Calculated properties

When F-43m 3C-SiC with Te impurities filling 3.12% of the Si sites (N_Te = 1.5×10²¹ cm⁻³) (r2SCAN cell size and shape kept as before doping, periodically spaced neutral dopants, local point group -43m) is calculated with r2SCAN (remark: not checked against measurements; another form is close in energy, and other methods may prefer it), the mean nearest-neighbor distance of Te is 2.053 Å, the displacement of Te from the lattice site is 0.00 Å, the mean nearest-neighbor distance of the replaced atom in the undoped host is 1.887 Å, the mean linear lattice strain if the cell were freed is 0.417 %, the linear lattice strain per dopant density is 2.76 Å³ and the computed change in the band gap from the dopants' lattice strain alone is 0.008 eV. We ran r2SCAN on diamond-structure Ge (Fd-3m) in which Te replaces 1.85% of the atoms (N_Te = 8.1×10²⁰ cm⁻³) (r2SCAN cell size and shape kept as before doping, periodically spaced neutral dopants, local point group -43m) (remark: not checked against measurements) and found that its mean nearest-neighbor distance of Te is 2.709 Å, its displacement of Te from the lattice site is 0.00 Å and its mean nearest-neighbor distance of the replaced atom in the undoped host is 2.458 Å. We ran r2SCAN on Te-doped GaAs (F-43m, 6.9×10²⁰ cm⁻³, 3.12% of As sites substituted) (r2SCAN cell size and shape kept as before doping, periodically spaced neutral dopants, local point group -43m) (remark: not checked against measurements) and found that its mean nearest-neighbor distance of Te is 2.677 Å, its displacement of Te from the lattice site is 0.00 Å and its mean nearest-neighbor distance of the replaced atom in the undoped host is 2.454 Å. We ran r2SCAN on Te-doped Si$_3$Ge (P-4m2, 2.08% of Ge sites substituted, 2.5×10²⁰ cm⁻³) (ordered alloy, periodic neutral dopants on -42m-symmetry sites, pristine r2SCAN cell) (remark: not checked against measurements) and found that its mean nearest-neighbor distance of Te is 2.666 Å, its displacement of Te from the lattice site is 0.00 Å and its mean nearest-neighbor distance of the replaced atom in the undoped host is 2.396 Å. We ran r2SCAN on Te-doped GaAs (F-43m, 8.1×10²⁰ cm⁻³, 3.7% of As sites substituted) (r2SCAN cell size and shape kept as before doping, periodically spaced neutral dopants, local point group -43m) (remark: not checked against measurements) and found that its mean nearest-neighbor distance of Te is 2.669 Å, its displacement of Te from the lattice site is 0.00 Å and its mean nearest-neighbor distance of the replaced atom in the undoped host is 2.454 Å. When 4H-SiC (P63mc) doped with tellurium to 3.0×10²¹ cm⁻³ (6.25% of the carbon sites) (periodic array of neutral dopants, site beside 4 Si (hexagonal), at the undoped r2SCAN lattice, site symmetry 3m) is calculated with r2SCAN (remark: not checked against measurements; another form is close in energy, and other methods may prefer it), the mean nearest-neighbor distance of Te is 2.346 Å, the shortest nearest-neighbor distance of Te is 2.330 Å, the longest nearest-neighbor distance of Te is 2.351 Å, the displacement of Te from the lattice site is 0.07 Å, the mean nearest-neighbor distance of the replaced atom in the undoped host is 1.886 Å and the mean linear lattice strain if the cell were freed is 2.282 %.